Simulation summary

At the transition-state theory on optB88-vdW//r²SCAN+rVV10 (no better than guessing on published processes) level, the initial uptake of tricarbonyl(2,3-dimethylbutadiene)ruthenium after the inhibitor bis(dimethylamino)dimethylsilane (100 Pa; a full layer wherever it stays) on bare Ru(0001) versus amorphous Si3N4 with 4.3 NH2 and 4.3 NH per nm² (precursor at 10 Pa) (remark: r2SCAN+rVV10 missed its lab check on sticking probabilities; first steps on ideal surfaces, not a film's selectivity; one patch of a glass that a learned potential made; the slab has a lower form; this approach missed its lab check on selectivity; uptake on Ru(0001) may be too high) shows an orders of magnitude by which uptake on Ru(0001) is faster than on Si3N4 at 150 °C of -1.2, an orders of magnitude by which uptake on Ru(0001) is faster than on Si3N4 at 250 °C of -1.4 and an orders of magnitude by which uptake on Ru(0001) is faster than on Si3N4 at 350 °C of -1.5.